Simulation summary

Formula, Case, Theory, Remark, Principal ¹⁴N hyperfine value (smallest in size) [MHz], Principal ¹⁴N hyperfine value (middle in size) [MHz], Principal ¹⁴N hyperfine value (largest in size) [MHz], Core-polarization part of the isotropic ¹⁴N hyperfine coupling [MHz]
AlN, "Hf_{Al}–H_{i} complex, charge +1, spin 1/2, about Cs symmetry, nucleus: N with 3 Al at 1.90 to 1.92 Å and 1 Hf at 2.06 Å, 2.19 Å from the atom with the most spin", HSE06, this charge is never the stable one, 3.61, 3.62, 12.8, -2.73